Cd2Zn3HgS3Se3 (Cm) by HSE06 (remark: doubtful: it includes the strain energy of another functional's geometry) → energy of mixing ΔE_mix (reference states: Cd2Hg4S3Se3 and Cd2Zn4S3Se3, both in space group Cm) 3.369 meV/atom